Calculated properties

| crystal | symmetry | case | functional | remark | result |
|---|---|---|---|---|---|
| TaNiB2(100) surface | Pnma, orthorhombic | no spin | r²SCAN | - | work function 4.33 eV |
| Ti2NbSi | Cmcm, orthorhombic | - | phonons alone in r²SCAN, at 300 K | - | mean free path of electrons at 300 K in r2SCAN 4.2 nm |
| Cu2CdSiTeS3 | Cm | - | r²SCAN | - | lattice thermal conductivity along a at 300 K by the Boltzmann equation in r2SCAN 3.76 W/(m K); lattice thermal conductivity along b at 300 K by the Boltzmann equation in r2SCAN 3.32 W/(m K); lattice thermal conductivity along c at 300 K by the Boltzmann equation in r2SCAN 3.40 W/(m K); free path beyond which half of the heat is carried at 300 K by the Boltzmann equation in r2SCAN 148.1 nm; mean lattice thermal conductivity with one isotope of each element at 300 K by the Boltzmann equation in r2SCAN 3.43 W/(m K); share of the heat-carrying phonons' scattering that is by four-phonon collisions at 300 K by the Boltzmann equation in r2SCAN 14.9 % |
| Ta2VSi6 | C222 | gap: HSE06, wavelength: 365, period: 100, width: 30, height: 150 | Meep, on r²SCAN | - | wire-grid extinction ratio at 365 nm 59.7 dB; wire-grid transmittance at 365 nm 59 % |
| ZnSc8Hf4Zr2N15 | I4/m, tetragonal | - | r²SCAN | - | volume 11.4 Å³ per atom |
| MgHf2CoNi2Sb3 | Pnma | - | r²SCAN | - | density 9.53 g/cm³; energy above competing phases 254 meV/atom; cohesive energy 4.42 eV/atom; states at Fermi level 0.18 per eV per atom |
| NaAgIn2S4 | Imma, orthorhombic | - | r²SCAN | - | density 5.01 g/cm³; energy above competing phases 28 meV/atom; cohesive energy 3.38 eV/atom |
| Ca6Ti3Ta5N14 | P-3m1 | - | r²SCAN | - | formation energy -1.52 eV per atom |
| Sc4BiS2 | Cmcm | - | r²SCAN | - | shear modulus 45 GPa; Young's modulus 115 GPa |
| Mg2SeS | P-4m2 | - | r²SCAN | - | bulk modulus 55 GPa |
| Be2Ge5N8 | P21/m | - | PBEsol | - | formation energy -0.40 eV per atom |
| Ni9In7Ga2 | P6/mmm, hexagonal | - | r²SCAN | - | density 8.35 g/cm³; cohesive energy 3.84 eV/atom; states at Fermi level 0.407 per eV per atom |
| Al11O15N | P1, triclinic | - | the Bethe-Salpeter equation for an X-ray absorption spectrum (on r²SCAN's bands) | - | cross-section at the first peak of the N K edge by the Bethe-Salpeter equation 1.22 Mb |
| MoO2F | P4/mmm, tetragonal | - | r²SCAN+U | - | volume 14.6 Å³ per atom |
| BeSi4O9 | Cccm, orthorhombic | - | HSE06 | - | calculated band gap 6.89 eV |
| CrSi12As6 | R-3 | - | r²SCAN | - | largest atomic moment 3.73 μB; magnetisation 0.00 T; size of the spin polarisation at Fermi level 0.00 %; lead of parallel spins over the best other order -34 meV per magnetic atom |
| ThRu2P2 | P3_221, trigonal | - | r²SCAN | - | magnetic moment 0.00 μB per atom |
| ScGeTe | P4/nmm | (001) surface | r²SCAN | - | surface energy 0.23 J/m² |
| PtSnO4 | P2_12_12, orthorhombic | - | HSE06 | - | calculated least direct gap 2.54 eV |
| CrB-type YSi | Cmcm | - | r²SCAN | - | bulk modulus 93 GPa |
| Li2DyRhPt2 | P-3m1 | - | PBEsol | 4f moments left out | magnetic moment 0.00 μB per atom |
| AlMoO3 | R3m, rhombohedral | temperature: 300, grain: 20 | Boltzmann equation in PET-OMat, on a structure that the potential relaxed and DFT didn't | - | mean lattice thermal conductivity at 300 K by the Boltzmann equation in a learned potential 53.36 W/(m K); lattice thermal conductivity in its best direction at 300 K by the Boltzmann equation in a learned potential 61.36 W/(m K); lattice thermal conductivity in its worst direction at 300 K by the Boltzmann equation in a learned potential 37.36 W/(m K); ratio of the best direction's lattice thermal conductivity to the worst's at 300 K by the Boltzmann equation in a learned potential 1.64; mean lattice thermal conductivity with one isotope of each element at 300 K by the Boltzmann equation in a learned potential 57.03 W/(m K); mean width of the phonons, as a share of their frequency, at 300 K by the Boltzmann equation in a learned potential 0.51 % |
| K3As6P | P4_1, tetragonal | - | r²SCAN+rVV10 | - | magnetic moment 0.00 μB per atom |
| Sr2Bi2MgTi3O12 | C2, monoclinic | - | r²SCAN | - | formation energy -2.84 eV per atom |